{"compound": "KNa4I5", "space_group": "I4/mmm", "system": "(110) surface, 9.8 Å film", "method": "HSEsol", "computed band gap [eV]": 4.64}
{"compound": "Ge2SnF8", "space_group": "C2/m", "method": "rSCAN", "computed band gap [eV]": 3.66}
{"compound": "molybdenum cobalt germanide MoCoGe4", "space_group": "Pmc21", "system": "(010) face, 16.1 Å film", "method": "DFT-PBEsol", "computed band gap [eV]": 0.00}
{"compound": "zirconium tin sulfide ZrSnS4", "space_group": "P21", "system": "(100) face, 6.2 Å film", "method": "HSE12", "computed band gap [eV]": 2.80}
{"compound": "K2PuCl6", "space_group": "C2/m", "method": "hybrid DFT (HSE06)", "computed band gap [eV]": 3.00}
{"compound": "HfFeRhAl intermetallic", "space_group": "F-43m", "system": "(110) face, 10.8 Å film", "method": "hybrid DFT (HSE06)", "computed band gap [eV]": 0.00}
{"compound": "Ga5P3Sb2", "space_group": "Imm2", "method": "hybrid DFT (HSE06)", "computed band gap [eV]": 0.90}
{"compound": "Li4CuNBr2", "space_group": "Immm", "system": "(100) surface, 7.3 Å film", "method": "hybrid DFT (HSE06)", "computed band gap [eV]": 1.75}